crystal & space group & system & functional & remark & energy relative to the P1 order [meV/atom] \\
\hline
GeInO7ScSi & C2, no. 5 & C2 ordered phase, 0% dissimilar pairs & r²SCAN0 & doubtful: it includes the strain energy of another functional's geometry & 1.478 \\